Calculated properties

2H-WS2 [P63/mmc], Mg on W's site
functional: r2SCAN+rVV10 with HSE06 band edges
remark: further charges may be stable
transition level ε(−/0) measured from the VBM: 0.32 eV
transition level ε(−/0) measured down from the CBM: 1.26 eV
transition level ε(2−/−) measured from the VBM: 0.93 eV
transition level ε(2−/−) measured down from the CBM: 0.64 eV

SrLa₂O₄ [Fd3̄m], F_O
functional: r2SCAN with HSE06 band edges
remark: further charges may be stable
transition level ε(−/+) measured from the VBM: 4.87 eV
transition level ε(−/+) measured down from the CBM: 0.28 eV

Cs₃Tb₂DyS₆ [C2/m], Cs_Tb
functional: HSE06
remark: further charges may be stable; 4f levels left out
transition level ε(2−/−) measured from the VBM: 0.77 eV
transition level ε(2−/−) measured down from the CBM: 2.22 eV

Ba₄Nb₂TeO₁₂ [R3m], Vac_Ba, site 3a at 0 0 0.15
functional: r2SCAN with HSE06 band edges
transition level ε(+/2+) measured from the VBM: 1.03 eV
transition level ε(+/2+) measured down from the CBM: 3.40 eV
transition level ε(2−/−) measured from the VBM: 1.04 eV
transition level ε(2−/−) measured down from the CBM: 3.39 eV

Pb2ZrTiO6 [R3m], W on Ti's site
functional: DD-RSH-CAM
transition level ε(+/2+) measured from the VBM: 2.88 eV
transition level ε(+/2+) measured down from the CBM: 1.47 eV

MgHgCd2Se4 [I-42m], Li on Cd's site
functional: HSE06
remark: further charges may be stable
transition level ε(−/+) measured from the VBM: 0.29 eV
transition level ε(−/+) measured down from the CBM: 1.32 eV

AgCuHgGeS4 [I-4], F on S's site
functional: HSE06
transition level ε(0/+) measured from the VBM: 1.04 eV
transition level ε(0/+) measured down from the CBM: 0.00 eV

Ba₃Al₃As₅ [R3̄c], Co_Al, site 18e at 0.27 0 0.25
functional: HSE06
transition level ε(−/0) measured from the VBM: 0.37 eV
transition level ε(−/0) measured down from the CBM: 1.58 eV
transition level ε(2−/−) measured from the VBM: 1.39 eV
transition level ε(2−/−) measured down from the CBM: 0.56 eV

Hg₄BeSe₅ [I4̄], Beᵢ
functional: HSE06
remark: further charges may be stable
transition level ε(+/2+) measured from the VBM: 0.62 eV
transition level ε(+/2+) measured down from the CBM: 0.00 eV
transition level ε(0/+) measured from the VBM: 0.62 eV
transition level ε(0/+) measured down from the CBM: 0.00 eV

CaTe₂O₅ [P2₁/c], Vac_O, site 4e at 0.48 0.61 0.09
functional: HSE06
remark: further charges may be stable
transition level ε(0/2+) measured from the VBM: 2.36 eV
transition level ε(0/2+) measured down from the CBM: 2.35 eV

Er2HfS5 [Pnma], interstitial Hf
functional: r2SCAN with HSE06 band edges
remark: further charges may be stable; 4f levels left out
transition level ε(3+/4+) measured from the VBM: 0.94 eV
transition level ε(3+/4+) measured down from the CBM: 1.13 eV
transition level ε(2+/3+) measured from the VBM: 1.17 eV
transition level ε(2+/3+) measured down from the CBM: 0.90 eV
transition level ε(+/2+) measured from the VBM: 1.60 eV
transition level ε(+/2+) measured down from the CBM: 0.48 eV

BaRh₂Si₉ [C2/c], Al_Si, site 8f at 0.13 0.46 0.39
functional: HSE06
transition level ε(−/0) measured from the VBM: 0.00 eV
transition level ε(−/0) measured down from the CBM: 0.34 eV